We ran ωB97X-D3(BJ) on the gas-phase ligand exchange NiCl2 + AlH(CH3)2 → NiHCl + Al(CH3)2Cl and found that its Ni-Cl distance (reacting bond in the first reactant) is 2.07 Å, its Ni-Cl Mayer bond order (reacting bond in the first reactant) is 1.15, its Hirshfeld charge on the Ni in the first reactant is 0.41 e, its Al-H distance (reacting bond in the second reactant) is 1.59 Å, its Al-H Mayer bond order (reacting bond in the second reactant) is 0.94 and its Hirshfeld charge on the Al in the second reactant is 0.55 e. We ran ωB97X-D3(BJ) on the reaction NiCl₂(g) + Si₂Cl₆(g) → Ni(SiCl₃)Cl(g) + SiCl₄(g) and found that its Ni-Cl distance (reacting bond in the first reactant) is 2.07 Å, its Ni-Cl Mayer bond order (reacting bond in the first reactant) is 1.15, its Hirshfeld charge on the Ni in the first reactant is 0.41 e, its Si-Si distance (reacting bond in the second reactant) is 2.31 Å, its Si-Si Mayer bond order (reacting bond in the second reactant) is 0.90 and its Hirshfeld charge on the Si at the reaction site in the second reactant is 0.24 e.